Simulation summary

Q: What does r²SCAN give for MgPt5Si (P4/mmm)?
A: The line resistivity at 8 nm linewidth and 300 K (square cross-section, r2SCAN) is 21.5 uOhm cm.

Q: What does r²SCAN give for ZrIn3 (Pm-3m)?
A: The line resistivity at 8 nm linewidth and 300 K (square cross-section, r2SCAN) is 33.0 uOhm cm.